Calculated properties

According to r2SCAN, vacancy-trapped bromine in Al in Fm-3m, No. 225 (Br at a site neighboring 12 Al) has a nearest Br–Al separation of 2.92 angstrom and a Br–vacancy distance (vacancy on the nearest ideal Al site) of 0.00 angstrom.